Calculated properties

crystal, case, functional, remark, apparent activation energy relative to the gas-phase reactant [eV]
dissociation of adsorbed CO into C and O adatoms on Mo(110) with 6.2 preadsorbed I atoms per nm², simulation cell of 1.12 nm² in the surface plane, rev-vdW-DF2, "this method missed its lab check on clean surfaces' barriers; the barrier may be too high, as the path starts above the reactants' lowest state; any barrier to entering the layer is left out", -0.54
H abstraction from CH3CH(CH3)OH* forming CH3CH(CH2)OH* and H* on Ru(0001) functionalized with 2.5 acac per nm², "1.59 nm² cell, acac: acetylacetonate", RPBE//rev-vdW-DF2, any barrier to entering the layer is left out, 1.23